Calculated properties

theta-Al2O3, F dopant on an O site (F(O)), charge 0, spin 1/2, on the O site with 3 Al at a mean 1.79 Å, about Cs symmetry, nucleus: Al with 6 O at 1.84 to 2.01 Å, 3.23 Å from the atom with the most spin, mean of 2 alike; r2SCAN on HSE06 geometries (remark: this charge is never the stable one; the isotropic part lacks core polarization); isotropic ²⁷Al hyperfine coupling a 31.1 MHz; axial ²⁷Al hyperfine coupling b (A∥ = a + 2b) 1.41 MHz